First-principles data

HfTi3O8 [Cm], -1.5% biaxial strain in the (100) plane by DFT-PBE => E_strain 4.987 meV per atom, average in-plane normal stress (+ tensile, − compressive) -3.975 GPa
Bi2Ru2O7 [Fd-3m], +1% biaxial strain in the (001) plane by PET-OMat-S+D3(BJ) (machine-learned potential) => E_strain 2.246 meV per atom, average in-plane normal stress (+ tensile, − compressive) 2.843 GPa